First-principles data

PBE gives Ga2NAs (R3m) a cell parameter a of 3.634 angstrom, a unit-cell edge length c of 18.29 angstrom, a mass density of 5.441 g/cc and a mean nearest-neighbour distance of 2.118 angstrom.
SevenNet-l3i5 (machine-learned potential) gives BaCaRu2O6 (P4/mmm) a lowest ω_opt(Γ) (< 0 if imaginary) of -94.13 cm-1.
CHGNet 0.3.0 (machine-learned potential) gives Sr2CuCl4I2 (I4/mmm) (at 4.5 GPa) a V/N of 27.9 Å³/atom.
GFN1-xTB (tight binding) gives Ti3SiSe8 (C2/m) an average DOS within approximately ±0.4 eV of the Fermi level of 1.155 states/eV per atom.